Calculated properties

Crystal  Case  Method  Remark  Mixing energy relative to isostructural WS<sub>2</sub> and WSe<sub>2</sub> sheets [meV atom⁻¹]
W3Se4S2  sheet  optB88-vdW  doubtful: the cell and its end members may not have kept one structure  -2.598
W<sub>3</sub>SeS<sub>5</sub>  two-dimensional crystal  GFN1-xTB (tight binding)  doubtful: the cell and its end members may not have kept one structure  -2.390
W<sub>3</sub>Se<sub>5</sub>S  two-dimensional crystal  HSE06  doubtful: it includes the strain energy of another functional's geometry  0.582